Calculated properties

According to r2SCAN+D4, BiLaOS2 (C2/m) has a density of 6.21 g cm⁻³ and an energy above the lowest-energy combination of other phases of 16 meV/atom.

According to r2SCAN, the (1 0 -1) surface of La5NSe4 (C2/m) has a work function φ of 2.2 eV.

At the DD-RSH-CAM level, calcite-type ScBO3 shows a computed VBM–CBM gap of 8.4 eV.

According to r2SCAN, TiB2 (I41/amd) has a shear modulus of 276 GPa and an E of 616 GPa. Experiment gives TiB2 (P6/mmm) a shear modulus of 263 GPa (isotropic average) and a Young's modulus of 529 GPa (ceramic).

At the r2SCAN level, HfZnMgO4 (P4122) shows an average volume per atom of 12 Å³/atom.

According to r2SCAN, SnOs4Ti2Si (P4/mmm) has an average volume per atom of 15 Å³/atom.

According to r2SCAN, TiAgNa2Cl6 (P-31c) (remark: the magnetic order is undecided) has a net magnetization of 0.1 Bohr magnetons per atom.

According to r2SCAN+rVV10, the (1 0 2) surface of Ir2Os (I4/mmm) has an E_surf of 3.5 J m-2.

According to RPBE, the (0001) surface of Mg2IrCu3 (R-3m) has a DFT-RPBE adsorption energy E_ads of C of 2.79 eV.

According to r2SCAN, Mg2Ba8Li6NF23 (Pmmn) has a net magnetization of 0.0 Bohr magnetons per atom.

According to HSE06, Al2FeWSi2 (F222) has a computed VBM–CBM gap of 1.4 eV.

At the r2SCAN+U level, NiGe(OH)6 (P21) shows an average volume per atom of 8 Å³/atom.